[DFT-PBEsol] NbMoN2 [P63/mmc]: density of states within about 0.2 eV of the Fermi level = 0.349 states/eV per atom
[DFT-PBEsol] YAlO3 [R-3c]: hole mass (harmonic mean over directions) = 0.933 m_e
[DFT-r2SCAN] TiNb2N3 [Cmcm, #63], Hf_Nb (site 1 of 2), doped with 25% hafnium: lattice constant a = 2.988 Å, lattice constant b = 15.52 Å, lattice constant c = 5.411 Å, mean distance from the doped site to its 6 nearest neighbours = 2.219 Å, change in volume per atom = 1.631 %
[DFT-PBE] indium, film with its surfaces parallel to the (001) planes, thickness: approx. 13 Å: work function = 3.91 eV
[DFT-PBEsol] Ca3P2O8 [R-3m], neutral O vacancy (2-fold site), 52-atom cell: mean outward shift of the defect site's first shell of neighbours = -0.232 Å, largest shift of a host atom = 0.232 Å
[DFT-PBEsol] MgZn2Te3 [P-4m2], neutral Zn vacancy (site 2 of 2), 24-atom cell (remark: doubtful): net spin moment of the cell = 0.295 μB, largest spin moment on one atom = 0.048 μB
[DFT-PBEsol] tin monosulfide [Pnma, #62], (010) facet, film thickness 8.0 Å: surface energy = 0.42 J/m²
[DFT (LDA)] Ni4AuCuSn2 [R-3m, #166], neutral Au_Ni (next to 1 Au, 3 Cu, 6 Ni and 4 Sn), 32-atom supercell, referenced to the pure elements (remark: doubtful: it includes the strain energy of another functional's geometry): formation energy = 0.43 eV